Simulation summary

Within rev-vdW-DF2//r2SCAN+rVV10, the reaction [C7H5O2]* + HfCl4 → Cl* + [C7H5O2]HfCl3* at a full inhibitor layer of benzoic acid (bound by PhCOOH + OH* → C7H5O2* + H2O; 5.0 per nm²), less one molecule per cell, on amorphous HfO2 with 6.7 OH per nm² (1.19 nm² cell) (remark: not checked against measurements; in the adsorbed product the ligand only bridges to the surface; one patch of a glass that a learned potential made; other bonds change too) is found to have a reaction energy before product desorption, relative to the separated reactants of -0.06 eV.